DFT results

PdTa in P4/nmm (+3% biaxial (001) strain at constant perpendicular cell length) was studied in r2SCAN, where its electronic density of states near the Fermi level (within about 0.2 eV) equals 0.529 states/eV per atom, its Fermi velocity averaged over the Fermi surface equals 4.583 10⁵ m/s, its ΔE vs. the undeformed cell equals 42.67 meV atom⁻¹ and its mean in-plane stress (negative in compression) equals 12.91 GPa.
Mg4SSe3 in R3m was studied in MACE-MPA-0 (machine-learned potential), where its formation energy equals -1.29 eV/atom.